{"compound": "ScFeTe3", "space_group": "Pm-3m", "method": "PBE", "formation energy [eV per atom]": 0.13}
{"compound": "Gd2Ru12As7", "space_group": "P-3", "method": "PBE+U", "lattice constant a [Å]": 9.844, "lattice constant c [Å]": 3.987}
{"compound": "Ga3As2Sb", "space_group": "Imm2", "system": "-2% isotropic strain within the (100) plane", "method": "PBE", "volume [Å³ per atom]": 25.0}
{"compound": "Al4As3Sb", "space_group": "Cm", "system": "+4.5% biaxial strain in the (010) plane", "method": "SevenNet-0+D3(BJ) (machine-learned potential)", "volume [Å³ per atom]": 25.4}